## aluminum nitride (AlN), aluminum-site tungsten (W$_{\mathrm{Al}}$), charge +3, atom: Al with 4 N at 1.86 to 2.02 Å, 3.2 Å from the defect
r2SCAN meta-GGA results
net Bader charge on Al in the ground state: 2.40 e
Δq$_{Bader}$(Al) relative to the pristine bulk: 0.00 e

## clean α-Al$_{2}$O$_{3}$(0001) slab, surface Al atom (bonded to H and 3 O; 0.6 Å above the adsorbate-free surface's top heavy atom) beside reacted SiH3(NEt2) (split into C4H12NSi (on Al and O) and H (on Al)), coverage = 0.73/nm2
r2SCAN on r2SCAN+rVV10 geometries results
remark: other products may be lower
Al Bader charge (ground state): 2.42 e
final-state partial charge on Al from Bader analysis, including the charge of the core hole: 2.76 e

## additional aluminum atom in the amorphous Si$_{4}$O$_{5}$N$_{2}$ matrix, charge state 0, averaged over cells
r2SCAN meta-GGA results
remark: a learned potential made the glass; charge or spin leaves the guest in some cells
Q$_{Bader}$(Al) at the initial minimum of the migration path: 2.05 e
M$_{tot}$ at the migration IS: 1 μB
nearest-neighbor distance of Al in the initial state of migration: 1.75 Å
E$_{strain}$(IS) of the amorphous host, migration: 6.07 eV

## aluminum arsenide (AlAs), arsenic-site oxygen (O$_{\mathrm{As}}$), charge -1, atom: Al with 1 O at 1.98 Å, 3 As at 2.62 to 2.86 Å and 1 Al at 2.75 Å, 2.0 Å from the defect
r2SCAN meta-GGA results
net Bader charge on Al in the ground state: 1.66 e
Δq$_{Bader}$(Al) relative to the pristine bulk: -0.33 e

## molybdenum monocarbide (MoC) [#187], aluminum diffusing by the vacancy mechanism, substituting for C, as a complex with a vacant C site
r2SCAN meta-GGA results
Bader charge of Al in the lowest-energy configuration: 1.79 e
local magnetic moment on Al in the most stable configuration: 0.0 μB
relaxation volume in the lowest-energy state: 10.4 Å^3
d$_{min}$(Al-Mo) in the lowest-energy configuration: 2.33 Å
d$_{min}$(Al-C) in the lowest-energy configuration: 2.81 Å

## tantalum nitride (TaN) [#187], aluminum diffusing by the vacancy mechanism, substituting for N, as a complex with a vacant N site
r2SCAN meta-GGA results
Bader charge of Al in the lowest-energy configuration: 1.55 e
local magnetic moment on Al in the most stable configuration: 0.0 μB
relaxation volume in the lowest-energy state: 13.6 Å^3
d$_{min}$(Al-Ta) in the lowest-energy configuration: 2.34 Å
d$_{min}$(Al-N) in the lowest-energy configuration: 2.94 Å

## HZO (HfZrO$_{4}$) [#7], aluminum-hydrogen pair (Al$_{\mathrm{Hf}}$–H$_{\mathrm{i}}$), polar orthorhombic phase, Hf and Zr in alternate (001) planes, charge -2, atom: Al with 6 O at 1.89 to 2.11 Å, part of the defect
r2SCAN meta-GGA results
net Bader charge on Al in the ground state: 2.52 e

## clean RuAl(110), surface Al atom (bonded to 6 Ru and 3 Al, and to S of the adsorbate; level with the adsorbate-free surface's top heavy atom) beside intact adsorbed COS, coverage = 1.00/nm2
r2SCAN on r2SCAN+rVV10 geometries results
remark: at best metastable, as a reacted form is lower
Al Bader charge (ground state): 1.91 e
final-state partial charge on Al from Bader analysis, including the charge of the core hole: 0.59 e